r2SCAN+rVV10 run on Cs3LiCe2Te6 (space group C2/m) finished: atomic volume = 39.7 Å3/atom
r2SCAN+rVV10 run on Y2HoK3Se6 (space group C2/m, No. 12) finished: atomic volume = 28.4 Å3/atom
r²SCAN run on CuFe4Zr (space group F-43m, No. 216) finished: atomic volume = 13.6 Å3/atom
r²SCAN run on Rh3Al4 (space group R-3m) finished: atomic volume = 14.6 Å3/atom
r²SCAN run on InMg11Y (space group C2/m, No. 12) finished: atomic volume = 23.4 Å3/atom
r²SCAN run on Pt2ZnRb2O6 (space group C2/m, No. 12) finished: atomic volume = 14.7 Å3/atom
r2SCAN+rVV10 run on TlAc3Se2 (space group Immm) finished: atomic volume = 34.1 Å3/atom
r²SCAN run on Ti2PbSrO6 (space group Amm2, No. 38) finished: atomic volume = 12.4 Å3/atom
r²SCAN run on NpSr2Rb3O6 (space group C2/m, No. 12) finished: atomic volume = 18.6 Å3/atom
r²SCAN run on Al2Ga3V4 (space group C2/m, No. 12) finished: atomic volume = 14.5 Å3/atom
r2SCAN+U run on MoAcBa2O6 (space group P21/c, No. 14) finished: atomic volume = 16.6 Å3/atom
r²SCAN run on Sc5Pt2Te2 (space group Cmce) finished: atomic volume = 22.5 Å3/atom
r²SCAN run on AlFe8Zr3 (space group P3m1, No. 156) finished: atomic volume = 14.4 Å3/atom
r²SCAN run on Ru2UAc (space group R-3m, No. 166) finished: atomic volume = 24.5 Å3/atom
r²SCAN run on In2PtSr (space group Cmcm, No. 63) finished: atomic volume = 24.6 Å3/atom
r2SCAN+rVV10 run on C26H40FeN2O2 (space group P-1) finished: atomic volume = 7.8 Å3/atom